With HSE12, we obtain for HfTiNbPb in P4mm a calculated E_gap of 0.00 eV.
With mBJ, we obtain for AsCuS₂ in No. 160 a calculated E_gap of 0.63 eV.
With PBEsol, we obtain for MoO₁₂W₃ in No. 107 (pressure: 3 GPa) a calculated E_gap of 0.35 eV.
With TM, we obtain for tetradymite-type Bi₂SeTe₂ (-1.5% axial strain in the [11̄00] direction) a calculated E_gap of 0.41 eV. As measured, unstrained Bi2SeTe2 (R-3m) has a band gap of 0.3 eV.